Calculated properties

β-Si3N4, Pt on the Si site (PtSi), q = -4, Pt relaxed off-site, no electron–phonon scattering, defect density 1e20 cm⁻³, isotropic average / PBEsol (partly with r²SCAN force constants) + T-matrix and Boltzmann transport (remark: the same calculation in r2SCAN missed its lab check on dopants that give free carriers; the defect's scattering is probably a little low; this method makes the pure crystal's conductivity far too high) / lattice contribution to the thermal conductivity at 200 K: 44.6 W/(m K) / lattice contribution to the thermal conductivity at 400 K: 32.5 W/(m K) / lattice contribution to the thermal conductivity at 600 K: 26.2 W/(m K)
rhombohedral TiBaO3, As on the Ba site (AsBa) / HSE06 (remark: this charge state isn't settled) / As–O nearest-neighbour bond length for charge +3: 1.73 angstrom / As off-site displacement, q = +3: 1.51 angstrom / As–O nearest-neighbour bond length for charge +1: 1.82 angstrom / As off-site displacement, q = +1: 0.99 angstrom
Lu-substituted wurtzite AlN (16.7% cation-site substitution), (0001)-oriented film at +2% biaxial strain, single Al40Lu8N48 special quasirandom structure, monodomain / PBEsol (remark: the same calculation in r2SCAN+rVV10 missed its lab check) / out-of-plane d33,f of a substrate-clamped film: 11.11 pm/V
the reaction SiI3N(CH3)2* → N(CH3)2* + SiI3* on Si-terminated Mo3Si(110) / optB88-vdW//rev-vdW-DF2 (remark: the same calculation in rev-vdW-DF2 missed its lab check; an adsorbate has partly split) / forward activation barrier from the adsorbed reactant: 0.30 eV
saturated AlN(10-10) with one Al–NH2 bond per topmost Al and one N–H bond per topmost N, band of the umbrella of CH3 bonded to C (mixed with the wag of CH2 bonded to C and N; 4 modes per cell) at the reacting site after the step N-H* + Hf(NEtMe)4 → N-Hf(NEtMe)3* + HNEtMe, A_cell = 0.9 nm² / PBEsol (remark: not checked against measurements; the product may have lower forms) / IR intensity per cell with the field normal to the surface: 1.7 km/mol
clean Rh(111), surface Rh atom (bonded to 9 Rh, and to N of the adsorbate; 0.1 Å above the adsorbate-free surface's top heavy atom) beside reacted SiH(NMe2)3 (split into C6H18N3Si (on Rh) and H (on Rh)), surface coverage 1.01 nm⁻² / r²SCAN ΔSCF on r²SCAN+rVV10 geometries (remark: its lab check passed, but had no case like this; other products may be lower) / Rh 3d5/2 binding energy (referenced to the Fermi level, calibrated to one measured line): 307.17 eV / Rh 3d5/2 relative binding energy (substrate line set to zero): -0.05 eV / initial-state contribution to the substrate-referenced rhodium 3d5/2 binding-energy shift: -0.22 eV / core-hole screening contribution to the Rh 3d5/2 BE shift relative to the substrate signal: 0.17 eV
an O vacancy near the interface of amorphous HfO2 on amorphous InGa3Zn2O8, 2.5 Å into the amorphous InGa3Zn2O8 from interface 1, total charge +2, reaction: H in the O vacancy + H on a nearby anion → the vacancy + H2 / HSE06 (remark: one path at one site in one model; not checked against measurements) / activation barrier in the forward direction: 0.61 eV / activation energy of the reverse reaction: 0.13 eV / reaction energy ΔEr (EFS − EIS): 0.48 eV
an interstitial H2 molecule in amorphous In-Ga-Zn oxide (In:Ga:Zn = 4:1:1), Fermi level at the conduction band minimum, against H2 gas / HISS (remark: a learned potential made the glass; not checked against measurements) / spread (1σ) in formation energy over sites adjacent to voids for H2 that stays intact at charge 0: 0.15 eV
isolated Ca⁰–I⁰ atom pair, lowest state found, impact parameter b = 0, vs. Ecm / scalar-relativistic CCSD(T) (remark: not checked against measurements) / minimum approach distance at an energy of 1000 eV: 0.609 angstrom / minimum approach distance at an energy of 3000 eV: 0.4172 angstrom
the reaction Ta(CH3O)* + H* → Ta* + CH3OH* on Al-terminated Al3Ta(110) / r²SCAN+rVV10//rev-vdW-DF2 (remark: the same calculation in rev-vdW-DF2 missed its lab check; only an estimate, as no saddle converged) / transition-state energy relative to the separately adsorbed reactants: 2.10 eV
gaseous GeMe(NH2)3, name: triamino(methyl)germane / ωB97X-D3(BJ) / zero point energy (ZPE): 3.118 eV
fcc Cu Σ13 (510)[001] symmetric tilt grain boundary containing S, A = 0.98 nm² per solute / r2SCAN (remark: only its sign was checked against measurements) / Rice-Wang embrittlement energy per solute atom, signed negative for embrittlers and positive for cohesion enhancers, solute not redistributed after cleavage: -1.61 eV / ΔW_sep (solute at its as-cleaved surface site): -0.26 J/m^2
Si(100)(2×1) with 0.5 ML OH and 0.5 ML H paired on each dimer, with OH confined to one side of the row, Ga atom (bonded to 3 C, and to O of the surface) of intact adsorbed GaEt3, surface coverage 0.85 nm⁻² / PBEsol ΔSCF on r²SCAN+rVV10 geometries (remark: its lab check passed, but had no case like this; its calibration, in a metal, may not carry over) / binding energy Eb of the gallium 2p3/2 level with respect to the vacuum level of the surface without adsorbates (calibrated to one measured line): 1120.52 eV
SiH2CH2CHCH2* → CH2CHCH2* + SiH2* step on the Si-terminated PtSi(011) surface, indexed with b < a < c / optB88-vdW//rev-vdW-DF2 (remark: not checked against measurements) / ΔE_rxn (species adsorbed separately): 0.23 eV
Σ5 (210)[001] symmetric tilt grain boundary in rock-salt TiC / r2SCAN (remark: not checked against measurements) / work of separation relative to the crystal's relaxed free surfaces: 3.35 J/m^2 / W_sep (perfect crystal, cleaved on the boundary planes): 5.69 J/m^2
missing O atom near the interface of amorphous Al2O3 with amorphous InGaZnO4, site with 2 Ga and 2 Zn neighbors in amorphous InGaZnO4, 5.1 Å away from interface 1 / HISS (remark: one site in one model; a metastable level in HSE06; the glass itself may hold the carrier; the same calculation in HSE06 missed its lab check) / thermodynamic charge-state transition energy (+1/0) measured from the valence band top of amorphous InGaZnO4: 2.92 eV
Co [Fm-3m, No. 225], self-supporting film (orientation (111), thickness 1 nm), 5-layer slab / r²SCAN on rescaled PBEsol geometries (remark: not checked against measurements) / excess energy with respect to bulk at 0 K: 0.317 eV per atom / excess energy normalized by the nominal surface area at 0 K: 2.38 J/m^2
W(110) with 0.9 F per nm² on its terrace, etch step *WF4 + *F → WF5(g) (the W is an adatom, and takes F from the terrace), 1.13 nm² cell / transition-state theory on rev-vdW-DF2//r²SCAN+rVV10 (remark: not checked against measurements; a higher saddle may lie on the way; the products lie above the transition state) / log10 of the rate constant for crossing the barrier (in s⁻¹) at 25 °C: -1.4 / log10 of the rate constant for crossing the barrier (in s⁻¹) at 250 °C: 4.3 / log10 of the rate constant for crossing the barrier (in s⁻¹) at 600 °C: 7.3
isolated slab with 8 metal-atom layers built from bulk ferroelectric Pca21 ZrO2 in the (001) orientation, polar along c, both faces bare and identified by their as-cleaved polarity / r²SCAN+rVV10 (remark: not checked against measurements; the film left that phase as it relaxed, and what it became depends on the search) / ⟨q_Bader⟩ of cations in cation layer 7 (numbered from the surface that P points to): 2.66 e / ⟨q_Bader⟩ of cations in cation layer 8 (numbered from the surface that P points to): 2.60 e
HfN [Fm-3m, No. 225], randomly distributed substitutional Cl on N sites, concentration 12% on the nitrogen sublattice, 5.8 per 100 sites overall / r²SCAN on PBEsol geometries / approximate Hf share of the projected DOS at the Fermi level: 84 % / approximate N share of the projected DOS at the Fermi level: 15 % / approximate Cl share of the projected DOS at the Fermi level: 1 %
gas-phase dissociation Al(CF3)Cl⁺ (rearranged) → AlCl + CF3⁺ / ωB97M-V//ωB97X-D3(BJ) (remark: not checked against measurements) / E_diss at 0 K: 3.74 eV
Zn(C2H5)2F* + RuOF3* → RuO(C2H5)F3* + Zn(C2H5)F* on Ru(0001) / rev-vdW-DF2 (remark: this method puts whole depositions too far uphill) / ΔE_rxn (species adsorbed separately): -0.38 eV
low-density a-InGaZnO4 (ρ = 5.53 g/cm³), In atom (bonded to 5 O and 1 H; to 6 O without the defect; 1.92 Å from the defect) at an O vacancy holding two H (charge 0; as two H on metals; the missing O was bonded to 4 In; nearest metals In at 2.1 Å, In at 2.3 Å, In at 2.3 Å, In at 2.5 Å and Zn at 3.5 Å) / r2SCAN (remark: not checked against measurements; a learned potential made the glass; the structure isn't a minimum in HSE06; with the core hole its sign may differ) / initial-state contribution to the In 1s binding energy shift from the average over In atoms in the defect-free film: -0.12 eV / initial-state ΔBE(In 1s) vs. the same atom without the defect: 0.37 eV
Al3Zr [I4/mmm], Al on Zr's site, D023 structure / r²SCAN + dilute-defect thermodynamics with r²SCAN vibrations (remark: not checked against measurements) / log10 of the equilibrium defect concentration per lattice site at 400 °C in the stoichiometric crystal: -14.4 / base-10 logarithm of the equilibrium number of defects per lattice site at 400 °C in off-stoichiometric material with 0.2 at.% excess aluminum: -2.9 / base-10 logarithm of the equilibrium number of defects per lattice site at 400 °C in off-stoichiometric material with 0.2 at.% excess zirconium: -23.8
O-doped layered hexagonal AlN, held flat, with O on 6.25% of anion sites and 2.08% of cation sites vacant for compensation, fully relaxed Al47N45O3 supercell / PBEsol (remark: the same calculation in HSE06 missed its lab check) / calculated energy band gap (counting any defect levels): 3.3 eV
free-standing (100) slab of monoclinic (P21/c) HfO2 with 6 cation layers, 1 O_ads (peroxide)/27 Å² on each face / HSE06 on r²SCAN+rVV10 geometries (remark: not checked against measurements; the k-mesh can miss a band edge) / IE (higher-E_vac face): 8.60 eV / ionisation energy I measured to the lower of the slab's two vacuum levels: 7.64 eV / higher-vacuum-level-side electron affinity: 4.15 eV / depth of the conduction band minimum below the lower of the two surface vacuum levels: 3.19 eV / calculated energy band gap (counting any surface states): 4.5 eV
pristine (100)-oriented Si0.5Ge0.5 surface with p(2×2)-ordered asymmetric dimers, recoil ejection of Ge from the surface, kick 25° from the outward normal at a random open azimuth to the Ge atom, which has 2 Ge-Ge and 1 Ge-Si bonds to the surface and is outermost, 1.22 nm² cell at 0 K / RPBE on r²SCAN geometries (remark: not checked against measurements) / ΔE for removal of neutral Ge to infinity (all atoms frozen): 4.74 eV
α-Ga2O3 [R-3c, No. 167], Na on the Ga site (NaGa), 1×10²⁰ cm⁻³ of defects in the -2 charge state, neglecting phonon-carrier scattering / HSE06 (partly with r²SCAN force constants) + T-matrix and Boltzmann transport (remark: the same calculation in r2SCAN missed its lab check on dopants that give free carriers; the defect's scattering is probably a little low) / avg. phonon-defect scattering rate (ΔIFC only, f = 1.5 THz): 0.91 ns⁻¹ / avg. phonon-defect scattering rate (ΔIFC only, f = 2 THz): 3.1 ns⁻¹ / avg. phonon-defect scattering rate (ΔIFC only, f = 3 THz): 28 ns⁻¹ / avg. phonon-defect scattering rate (ΔIFC only, f = 4 THz): 65 ns⁻¹ / avg. phonon-defect scattering rate (ΔIFC only, f = 6 THz): 77 ns⁻¹ / avg. phonon-defect scattering rate (ΔIFC only, f = 8 THz): 130 ns⁻¹
isolated B⁰–Xe⁰ atom pair, lowest electronic state found, unrestricted calculation / scalar-relativistic r²SCAN / S² expectation value at an internuclear distance of 0.45 Å: 3.75 / S² expectation value at an internuclear distance of 0.5 Å: 3.75 / S² expectation value at an internuclear distance of 0.6 Å: 3.75 / S² expectation value at an internuclear distance of 0.7 Å: 3.76 / S² expectation value at an internuclear distance of 0.8 Å: 3.76 / S² expectation value at an internuclear distance of 0.9 Å: 3.76
gas-phase reaction Al(iBu)3 + HF → Al(iBu)2F + isobutane / transition-state theory on ωB97M-V//PBE0-D3(BJ) (remark: not checked against measurements; the reactants first form a complex; the barrier from the reactants' complex may be much higher) / log10 of the rate per molecule in s⁻¹ at a co-reactant partial pressure of 100 Pa and 200 °C: 5.6 / log10 of the rate per molecule in s⁻¹ at a co-reactant partial pressure of 100 Pa and 300 °C: 5.1 / log10 of the rate per molecule in s⁻¹ at a co-reactant partial pressure of 100 Pa and 400 °C: 4.8
isolated Mo⁰–Ru⁰ atom pair, lowest electronic state found, positive when Ru carries the partial positive charge / scalar-relativistic r²SCAN / dipole moment μ at an interatomic distance of 0.7 Å: 0.00 D / dipole moment μ at an interatomic distance of 0.8 Å: -1.65 D / dipole moment μ at an interatomic distance of 0.9 Å: -1.70 D / dipole moment μ at an interatomic distance of 1 Å: -1.67 D / dipole moment μ at an interatomic distance of 1.1 Å: -1.39 D / dipole moment μ at an interatomic distance of 1.2 Å: -0.81 D
holes self-trapped as a peroxide in the +2 charge state in amorphous indium zinc oxide (In:Zn atomic ratio 1:1), on atoms within a few Å of an O site at the top of the valence band, originally bonded to Zn at 1.97 Å, Zn at 2.05 Å, In at 2.15 Å, In at 2.19 Å, Fermi level at the conduction band minimum, against the perfect film / HSE06 (relaxed in HSE06) (remark: a learned potential made the glass; not checked against measurements, and a related check on crystals missed; one site in one model; includes a lasting rearrangement of the glass) / energy of formation for charge state +2: 2.08 eV